Calculated properties

With DFT-PBE, we obtain for rhombohedral aluminum carbide (at p = 15 GPa) a m$_{e}$* of 0.34 m₀.
With DFT-PBEsol, we obtain for sodium selenide [Fm$\bar{3}$m] (constrained to the Na$_{2}$S lattice) a m$_{e}$* of 0.23 m₀.
With WC, we obtain for Al$_{3}$AsSb$_{2}$ [P3m1] (+1.5% [0001] uniaxial strain) a m$_{e}$* of 0.09 m₀.
With DFT-PBEsol, we obtain for CaAl$_{2}$Se$_{4}$ [I$\bar{4}$] a m$_{e}$* of 0.24 m₀.
Calculations on ScGaAlN$_{3}$ [I4mm] (+4.5% shear deformation between [110] and [001]) with DFT-PBEsol (remark: doubtful) yield a m$_{e}$* of 0.24 m₀.
With optB88-vdW, we obtain for ordered Sc$_{0.5}$In$_{0.5}$N [P$\bar{4}$m2] a m$_{e}$* of 0.27 m₀.
Calculations on ordered Mg$_{3}$Sb$_{0.5}$As$_{1.5}$ [Cm] with DFT (LDA) yield a m$_{e}$* of 0.24 m₀.
Calculations on ordered AlAs$_{0.5}$Sb$_{0.5}$ [P$\bar{4}$m2] (+1.5% equibiaxial strain in (001)) with DFT-PBE yield a m$_{e}$* of 0.14 m₀.
With DFT-PBEsol, we obtain for cubic barium fluoride [Fm$\bar{3}$m] (at p = 10 GPa) a m$_{e}$* of 0.47 m₀.
Calculations on wurtzite aluminum nitride [P6$_{3}$mc] (+2% equibiaxial strain in (0001)) with DFT-PBE yield a m$_{e}$* of 0.28 m₀.
With DFT-PBEsol, we obtain for barium antimonate [P$\bar{3}$1m] a m$_{e}$* of 0.42 m₀.
With AM05, we obtain for half-Heusler HfPtGe (+2.4% [001] uniaxial strain) a m$_{e}$* of 1.05 m₀.
When BP (zincblende, F-43m) is measured, the electron mass is 0.67 m_e (300 K). With DFT (LDA), we obtain for BP [P-6m2] a m$_{e}$* of 0.30 m₀.
As measured, unstrained SrO (Fm-3m) has an electron mass of 0.77 m_e (polaron, Hall mobility). With GLLB-SC, we obtain for B1 strontium oxide (+2.25% equibiaxial strain in (001)) a m$_{e}$* of 0.59 m₀.
With PBE+D3, we obtain for 1T-tin disulfide (-1% equibiaxial strain in (0001)) a m$_{e}$* of 0.39 m₀.
Calculations on hexagonal lithium phosphide [P6$_{3}$/mmc] (+0.5% equibiaxial strain in (11$\bar{2}$0)) with DFT (r2SCAN) yield a m$_{e}$* of 0.31 m₀.